4H-carborundum, carbon-phosphorus pair (Cᵢ–P_Si), 4H polytype, charge 0, spin 1/2, on the hexagonal site of Si, about Cs symmetry, nucleus: Si with 5 C at 1.86 to 2.21 Å, 2.21 Å from the atom with the most spin, mean of 2 alike / DD-PBE0 on HSE06 geometries / net spin on the atom (in its Voronoi cell): 0.034 electrons
monoclinic hafnium(IV) oxide, substitutional tantalum impurity at the hafnium site, charge -1, spin 1, about C1 symmetry, nucleus: Hf with 7 O at 2.06 to 2.24 Å, 4.04 Å from the atom with the most spin / HSE06 / net spin on the atom (in its Voronoi cell): 0.008 electrons / net d spin on the atom (in its PAW sphere): 0.007 electrons
beta-Si3N4 [P63/m], Au on Si's site, charge 0, spin 1/2, about C1 symmetry, nucleus: Au with 4 N at 1.95 to 2.14 Å, part of the defect, 2.14 Å from the atom with the most spin / HSE06 (remark: the ground state is unsure) / net spin on the atom (in its Voronoi cell): 0.280 electrons / net s spin on the atom (in its PAW sphere): -0.012 electrons / net p spin on the atom (in its PAW sphere): 0.031 electrons / net d spin on the atom (in its PAW sphere): 0.247 electrons
α-quartz SiO2 [P3221], C on Si's site next to interstitial Cu, charge 0, spin 1/2, about C2 symmetry, nucleus: Cu with 2 O at 1.78 Å and 1 C at 1.91 Å, part of the defect and with the most spin / PBEsol on HSE06 geometries / net spin on the atom (in its Voronoi cell): 0.495 electrons
diamond cubic Si [Fd-3m], Mg on Si's site, charge 0, spin 1, about C3v symmetry, nucleus: Mg with 4 Si at 2.49 to 2.61 Å, part of the defect, 2.58 Å from the atom with the most spin / PBEsol on HSE06 geometries / net spin on the atom (in its Voronoi cell): 0.166 electrons
hafnon (hafnium(IV) silicate), hydrogen-vacancy pair (Hᵢ–V_O), charge 0, spin 1/2, about Cs symmetry, nucleus: Si with 4 O at 1.62 to 1.63 Å, 3.6 Å from the atom with the most spin / PBEsol on HSE06 geometries (remark: this charge is never the stable one) / net spin on the atom (in its Voronoi cell): 0.011 electrons
zincblende SiGe [F-43m], silicon vacancy, an ordered alloy, charge -3, spin 1/2, about C2v symmetry, nucleus: Si with 4 Ge at 2.40 to 2.44 Å, 4.47 Å from the atom with the most spin, mean of 4 alike / r2SCAN on HSE06 geometries / net spin on the atom (in its Voronoi cell): 0.012 electrons
alpha-Al2O3 [R-3c], Hf on Al's site, charge 0, spin 1/2, about C3 symmetry, nucleus: Hf with 6 O at 2.02 to 2.17 Å, part of the defect and with the most spin / HSE06 / net spin on the atom (in its Voronoi cell): 0.618 electrons / net s spin on the atom (in its PAW sphere): 0.007 electrons / net p spin on the atom (in its PAW sphere): 0.008 electrons / net d spin on the atom (in its PAW sphere): 0.543 electrons
zinc-blende GaAs [F-43m], vacancy of As next to a vacancy of Ga, charge -1, spin 1/2, about Cs symmetry, nucleus: Ga with 3 As at 2.47 Å, with the most spin / HSE06 (remark: this charge is never the stable one) / net spin on the atom (in its Voronoi cell): 0.439 electrons / net s spin on the atom (in its PAW sphere): 0.074 electrons / net p spin on the atom (in its PAW sphere): 0.185 electrons / net d spin on the atom (in its PAW sphere): 0.001 electrons
sinoite (disilicon dinitride oxide), substitutional aluminum impurity at the silicon site, charge +1, spin 1, about C1 symmetry, nucleus: Al with 1 O at 1.67 Å and 3 N at 1.79 to 1.90 Å, part of the defect, 1.88 Å from the atom with the most spin / HSE06 / net spin on the atom (in its Voronoi cell): -0.008 electrons / net s spin on the atom (in its PAW sphere): -0.005 electrons / net p spin on the atom (in its PAW sphere): -0.011 electrons / net d spin on the atom (in its PAW sphere): 0.002 electrons
indium gallium zinc oxide [P2/m], substitutional selenium impurity at the oxygen site, Ga and Zn ordered in rows, charge +3, spin 1/2, on the O site with 1 Ga and 3 In at a mean 2.15 Å, about C1 symmetry, nucleus: Ga with 4 O at 1.81 to 1.93 Å and 1 Se at 2.63 Å, 2.63 Å from the atom with the most spin / PBEsol on HSE06 geometries (remark: this charge is never the stable one) / net spin on the atom (in its Voronoi cell): 0.017 electrons